Ca5Sb2Te2 (space group Cmce) | HSE06 | calculated Eg^dir 1.31 eV | calculated energy gap including spin-orbit interaction 1.13 eV